perovskite SrZrO3 with 2 Y substituting for Sr and 1 Sr vacancy per 8 formula units, lowest-energy configuration found, zero stress, space group Pm by DFT-PBEsol (remark: not checked against measurements) → lowest zone-center optical phonon frequency of the 39-atom cell without LO-TO splitting 63 cm⁻¹, highest zone-centre optical phonon frequency in the 39-atom cell without LO-TO splitting 776 cm⁻¹
o-hafnium(IV) oxide [Pca21], Sr on the Hf site paired with Ta on the Hf site, charge -2, spin 1/2, about C1 symmetry, nucleus: O with 1 Ta at 2.05 Å and 2 Hf at 2.12 to 2.16 Å, 2.05 Å from the atom with the most spin by r²SCAN on HSE06 geometries (remark: the electron may be partly the host's own; in a test radical the isotropic part was over 25% off the all-electron value) → isotropic ¹⁷O HFCC -1.02 MHz, anisotropic part b of the ¹⁷O hyperfine interaction (A∥ = a_iso + 2b) -3.81 MHz
reaction cyclo[CH2CH2CH2CH2CH2]* → cyclo[CH2CH2CH2CH2CH]* + H* on Si-terminated Mo5Si3(110) by RPBE//rev-vdW-DF2 → transition-state energy relative to the gas-phase reactant 1.73 eV
amorphous In-Ga-Zn-O (In:Ga:Zn = 4:1:1), Ga atom (bonded to 4 O; 3.96 Å from the defect) at an O vacancy (charge 0; the missing O was bonded to 3 In; nearest metals In at 1.5 Å, In at 2.3 Å, In at 2.8 Å, In at 3.8 Å and In at 3.9 Å) by HSE06 on r²SCAN geometries (remark: such values missed their lab check; a learned potential made the glass; includes a lasting rearrangement of the glass) → ⁷¹Ga quadrupole coupling constant (C_Q) -17.2 MHz
β-Ga2O3 [C2/m], Al on Ga's site next to Ti on Ga's site, charge 0, spin 1/2, on the Ga site with 6 O at a mean 2.00 Å and the Ga site with 6 O at a mean 2.00 Å, about C1 symmetry, nucleus: Al with 6 O at 1.87 to 2.00 Å, part of the defect, 3.04 Å from the atom with the most spin by hybrid DFT (HSE06) → e²qQ/h of ²⁷Al -1.90 MHz, EFG asymmetry (Vxx − Vyy)/Vzz 0.84, spin-up minus spin-down electron count in the atom's Voronoi cell 0.004 electrons, s-orbital spin population in the atom's PAW sphere 0.003 electrons, l = 1 component of the spin population in the atom's PAW sphere 0.001 electrons
4H-SiC [P63mc], As on Si's site next to interstitial N, in its lowest form at each charge by hybrid DFT (HSE06) (remark: not checked against measurements) → Ω_rel at q = 0 11.9 Å^3, dE_f/dε for biaxial strain in the (001) plane, tension positive, q = 0 -436 meV/%, strain derivative of the defect formation energy for uniaxial stress along [100] (tensile strain positive), charge state 0, minimum over defect orientations -245 meV/%, maximum ∂E_form/∂ε over orientations, uniaxial tension along [100] with lateral relaxation, charge state 0 -48 meV/%
Si (elemental silicon) [P63/mmc], hexagonal-diamond structure, in shear on (10-10) along [-12-10], other stresses relaxed by DFT (r2SCAN) → d_min(Si–Si) at peak stress (neighbor pairs of the unstrained lattice) 2.3 angstrom, largest separation of initially neighboring silicon atoms at the highest stress reached 2.42 angstrom
alpha-aluminum(III) oxide [R-3c], Ga on the Al site paired with an interstitial H atom, total magnetic moment 1 μB for q = -2 and 0 μB for q = -3, metastable configuration at q = -3 by DFT (r2SCAN) (remark: the pair isn't bound at some charges; one charge would lose its carrier to a band; from an extrapolated curve; such values missed their lab check) → relaxation energy in charge state -3, from the equilibrium geometry of charge state -2 1.23 eV, SHR in charge state -3, from the geometry of charge state -2 19
Ir(CH2CHCH2)(CO)3(a) → Ir(CH2CCH2)(CO)3(a) + H(a) on the Ir(211) surface with a preadsorbed oxygen density of 7.7 atoms/nm², 1.82 nm² surface supercell by harmonic transition-state theory on rev-vdW-DF2 (remark: this method missed its lab check on clean surfaces' barriers; the barrier may be too high, as the path starts above the reactants' lowest state; may be too fast, as any rise to the separated fragments isn't counted) → log10 of the reactive sticking probability at 300 °C, assuming no blocking by the layer 0.0
gas-phase ligand-exchange reaction Mo(N(CH3)2)4 + Si2H6 → MoH(N(CH3)2)3 + CH3N(CH3)SiH2SiH3 by transition-state theory with Eckart tunneling on ωB97M-V//ωB97X-D3(BJ) (remark: not checked against measurements; needs a change of spin, so may be far slower) → singlet-channel log₁₀[k∞(100 °C)/(cm³ molecule⁻¹ s⁻¹)] -18.7, singlet-channel log₁₀[k∞(200 °C)/(cm³ molecule⁻¹ s⁻¹)] -18.0, singlet-channel log₁₀[k∞(300 °C)/(cm³ molecule⁻¹ s⁻¹)] -17.5, singlet-channel log₁₀[k∞(400 °C)/(cm³ molecule⁻¹ s⁻¹)] -17.1
amorphous HfSiO4, reaction Si-O + HBr → Si-Br + H-O of one molecule with one Si-O bond, at one 1.62 Å bond picked as typical, with the attacked Si bonded to 4 O, and the leaving O to 2 Si at an angle of 138° to the bond by rev-vdW-DF2 on r²SCAN+rVV10 geometries (remark: not checked against measurements; a learned potential made the glass; the search is unsure in glasses with a metal) → pre-reaction complex (PRC) formation energy from the free gas molecule and the empty glass host 0.31 eV
perovskite CaTiO3 with 1 Bi for Ca and 1 Na for Ca in 8 formula units, lowest arrangement found, stress-free, space group Pm, pseudocubic axes a ≤ b ≤ c, single domain at 0 K and fixed strain by DFT (LDA) (remark: the same calculation in r2SCAN+rVV10 missed its lab check; the perovskite cell's tilts and polarity may come from its cation order; the cell is polar, so this may be a frozen ferroelectric's response; r2SCAN+rVV10 overestimates undoped CaTiO3's permittivity) → dielectric constant along a between fields of ±1 MV/cm 142, induced dipole moment per unit volume along a at 1 MV/cm 12.46 μC/cm2, energy stored per unit volume at 1 MV/cm in the a direction 5.71 J/cm³
aqueous-phase H2O2 oxidation of the Si-H bond in SiH2(OH)-H, 3 extra explicit H2O, [etchant] = 1 M, multistep oxidation pathway by r²SCAN-D4/SMD//B3LYP-D4 (remark: this method missed its lab check) → ΔG‡(25 °C, largest rise from reactants or any earlier minimum) 70.3 kJ/mol, decadic logarithm of the Eyring–Polanyi rate per bond in s⁻¹ at 25 °C with etchant at 1 mol dm⁻³ 0.5
AlCpI2 adsorbed on Al-terminated Ni2Al3(10-11) by rev-vdW-DF2 (remark: an adsorbate's ring lies on the surface, and has nearly left its metal; some starts fell apart, so it may be short-lived) → d_min(Al_ads-Al_surf) 2.51 angstrom, smallest bond length between C of the adsorbate and Al of the surface 2.13 angstrom, smallest bond length between I of the adsorbate and Al of the surface 2.85 angstrom, maximum C–C bond distance in the adsorbate 1.57 angstrom, intra-adsorbate Al–C bond length 1.98 angstrom, intra-adsorbate Al–I bond length 2.71 angstrom
the reaction Mo((CH3)3CN)2(N(CH3)2)2* → Mo((CH3)3CN)2(CH3NCH2)(N(CH3)2)* + H* on Mo(110) precovered with 5.7 CH3 per nm², 1.75 nm² cell by harmonic transition-state theory on RPBE//rev-vdW-DF2 (remark: getting through the layer probably has a higher barrier; may be too fast, as any rise to the separated fragments isn't counted; the reactant is unbound in this method, so this means little) → base-10 logarithm of the forward reaction rate constant in s⁻¹ at 200 °C -44.6, base-10 logarithm of the forward reaction rate constant in s⁻¹ at 300 °C -35.9, base-10 logarithm of the forward reaction rate constant in s⁻¹ at 400 °C -29.7
interstitial C near the interface of Al2O3 on 4H-SiC(0001), 0.5 Å into the amorphous Al2O3 from interface 2, the C face, (000-1), of 4H-SiC against Al2O3, bonded to 1 C + 3 Si at charge +2, bonded to 2 Al + 1 C + 1 Si at charge -4 by hybrid DFT (HSE06) (remark: one site in one model; a metastable level; includes a wider rearrangement of the stack; its depth differs with its charge; this method missed its lab check; includes rebonding) → E_vert(+1 → 0) − EV in 4H-SiC 2.25 eV, E_rel (q: +1 → 0, after the vertical transition) 1.60 eV, offset ΔQ of the potential energy minima in the configuration coordinate diagram, +1/0 14.4 amu^½ Å
amorphous In-Ga-O with In:Ga = 1:2, O atom (bonded to 1 In and 1 Ga at 1.77 to 2.01 Å), pristine, quenched model 4 by LAK on r²SCAN geometries (remark: such values missed their lab check; a learned potential made the glass) → nuclear quadrupole coupling constant C_Q of ¹⁷O -5.77 MHz
reaction Al(CH3CH(CH2)CH3)3* → Al(CH3CH(CH2)CH3)2* + CH3CH(CH2)CH3* on Al/Sc-terminated Al3Sc(111) precovered with 2.5 (Cp) per nm², 2.03 nm² surface supercell by RPBE//rev-vdW-DF2 (remark: the surface itself rearranges; it binds differently on the clean surface) → transition-state destabilisation relative to the clean surface, both energies referenced to the gas (positive = less stable) 1.65 eV
bare anatase TiO2(101), C atom (bonded to 2 H, O and C) of intact adsorbed EtOH, coverage 0.86 per nm² by PBEsol ΔSCF on r²SCAN+rVV10 geometries → C 1s core-level binding energy (CLBE, from the surface's pre-adsorption vacuum level, aligned to one measured peak) 292.08 eV
Co(tmeda)Cl2 adsorbed on Si-terminated CoSi2(111) precovered with 5.4 CH3 per nm², 1.49 nm² cell, tmeda: tetramethylethylenediamine by r²SCAN+rVV10//rev-vdW-DF2 (remark: the same calculation in rev-vdW-DF2 missed its lab check on clean surfaces; the surface itself rearranges; an adsorbed state may be short-lived; the clean surface was searched harder than the layer) → ΔΔE_ads vs. clean surface (positive = weaker binding) 0.55 eV
Al2O3 on Ge(001), Al atom (bonded to 5 O at 1.79 to 1.98 Å; 3.4 Å from the defect's centre; 2.9 Å into the amorphous Al2O3 from the interface) at a Ge dangling bond (backed by three Ge) (charge +1; 0.3 Å into the Ge from the interface) in a stack by r²SCAN ΔSCF on HSE06 geometries (remark: atoms' shifts narrowly missed their lab check; one small model of the interface; includes a wider rearrangement of the stack; the frozen core made Al's shifts 12% off in test molecules) → Al 2p chemical shift relative to the same atom in the absence of the defect 1.07 eV
orthorhombic diantimony triselenide, Ag on the Sb site, Wyckoff 4c, CN = 6 (Se), d_avg = 2.95 Å by r²SCAN+rVV10 (remark: a lower state may be missing; the spin is unsure) → unpaired electron number in the q = 0 state 0.0, unpaired electron number in the q = -1 state 1, unpaired electron number in the q = -2 state 0.0, m_loc(Ag), q = -1, PAW-sphere projection 0.14 μ_B
gaseous Sc(NH2)(OiPr), name: amido(isopropoxo)scandium by ωB97M-V//ωB97X-D3(BJ) (remark: not checked against measurements) → adiabatic ionisation energy 5.58 eV
α-cristobalite SiO2(101) surface with 4.9 single silanol groups/nm², reaction O-Al(OMe)2* + H2O → O-Al(OH)(OMe)* + MeOH (co-reactant's ligand exchange; following O-H* + Al(OMe)3 → O-Al(OMe)2* + MeOH; the grafted Al is bonded to one O and one OH of the surface), 1.63 nm² surface cell by transition-state theory on HSE06-D3(BJ)//r²SCAN+rVV10 with a ωB97M-V cluster correction (remark: r2SCAN+rVV10 missed its lab check on barriers; the products lie above the transition state) → log10 of the reaction rate per free site (s⁻¹) from the gas phase at 1 Torr and 400 °C 4.9, base-10 logarithm of the forward reaction rate constant (s⁻¹) from the adsorbed complex at 100 °C 7.2, base-10 logarithm of the forward reaction rate constant (s⁻¹) from the adsorbed complex at 200 °C 8.2, base-10 logarithm of the forward reaction rate constant (s⁻¹) from the adsorbed complex at 300 °C 8.8, base-10 logarithm of the forward reaction rate constant (s⁻¹) from the adsorbed complex at 400 °C 9.2
w-aluminium nitride, Be on the Al site paired with an interstitial H atom, lowest formation energy configuration for each q by DFT (r2SCAN) (remark: not checked against measurements) → Ω_rel at q = 0 0.1 Å^3, dE_f/dε for biaxial strain in the (001) plane, tension positive, q = 0 100 meV/%, dE_f/dε (uniaxial stress ∥ [100], tensile ε > 0, q = 0) 36 meV/%
O vacancy with added 2 H near the interface of HfO2/SiO2 on Si(001), 0.1 Å into amorphous SiO2 from interface 1, the upper Si(001) face against SiO2 by HISS (remark: one site in one model; not checked against measurements) → binding energy of 2 H relative to free atoms (positive = bound), in charge state 0 before and after 4.77 eV, Eb relative to 2 isolated H atoms (Eb > 0 if bound), EF at the valence band maximum of Si 4.77 eV, binding energy of 2 H atoms with respect to free atoms, positive for bound, Fermi level at the middle of the Si band gap 4.77 eV, Eb relative to 2 isolated H atoms (Eb > 0 if bound), EF at the conduction band minimum of Si 4.77 eV
wurtzite gallium mononitride [P63mc], Pd on the Ga site, neutral defect with 3 unpaired electrons, concentration 1 × 10²⁰ cm⁻³, directionally averaged by HSE06 (partly with r²SCAN force constants) + T-matrix and Boltzmann transport (remark: the same calculation in r2SCAN missed its lab check; leaves out scattering by the defect's spin or reorientation) → reduction in lattice thermal conductivity at room temperature 46 %, added lattice thermal resistivity Δ(1/κL) at room temperature 3.5 m K/kW
RuAl (ruthenium monoaluminide) [Pm-3m], Ga on the Al site by optB86b-vdW on r²SCAN geometries (remark: not checked against measurements) → solution energy of Ga relative to bulk Ga and bulk Al 0.69 eV
rutile SnO2 [P42/mnm], Y on Sn's site, charge +1, spin 1, about C2v symmetry, nucleus: Y with 6 O at 2.12 to 2.40 Å, part of the defect, 2.4 Å from the atom with the most spin by DD-PBE0 on HSE06 geometries (remark: the isotropic part lacks core polarization) → ⁸⁹Y isotropic hyperfine coupling constant 4.38 MHz, A_dip(⁸⁹Y) (A∥ = A_iso + 2A_dip) -0.02 MHz
Ge(100)-(2×1) saturated with coadsorbed OH and H (one of each per dimer, OH in a same-side arrangement along the row), etch step (*Ge)2(*GeH)Ge(OH) + HCl(g) → (*Ge)2GeCl(OH) + *GeH2 (HCl breaking the Ge-Ge dimer bond), at the Ge initially bonded to O at 1.80 Å and to Ge at 2.44, 2.45 and 2.51 Å, breaking its 2.51 Å bond, 1.28 nm² cell by HSE06-D3(BJ)//r²SCAN+rVV10 with a ωB97M-V cluster correction (remark: not checked against measurements) → energy of reaction (infinitely separated reactants to product) -0.72 eV
pristine Co(0001), ordered monolayer of the phosphonic acid C18H39O3P (R-PO(OH)2 → RPO3H* + ½ H2, R = octadecyl), packing density 3.17 molecules/nm², 1 per supercell by BEEF-vdW on rev-vdW-DF2 geometries (remark: this kind of calculation missed its lab check; such changes were mostly too negative) → work function change upon coating -0.94 eV
W(110) with 0.5 ML O in threefold hollows, (2×1), recoil ejection of W from the surface, θ = 0° kick along the outward normal to W, anchored by 10 W-W and 1 W-O bonds, 1.20 Å below the highest atom, 1.13 nm² cell, 0 K by r²SCAN molecular dynamics (remark: this method missed its lab check on differences between elements' cohesive energies; the free atom's calculated spin isn't the real one's; it probably has to squeeze past another atom) → threshold recoil energy 10.9 eV, ratio of threshold recoil energy to frozen-atom removal energy 1.10